DFT results

Crystal & Space group & System & Functional & Workfunction [eV] \\
\hline
Ni7PdFe4(001) surface & #2 & d_slab = 12.3 Å & PBEsol & 5.10 \\
Ga4CuRh3(100) surface & #139 & d_slab = 4.0 Å & HSE06 & 4.64 \\